DFT results

Formula & Symmetry & Theory & Calculated direct gap E_g,dir [eV] \\
\hline
AlInGa3N5 & R3m, #160 & PBEsol & 1.474 \\
K2H2Te & C2/c & mBJ & 4.833 \\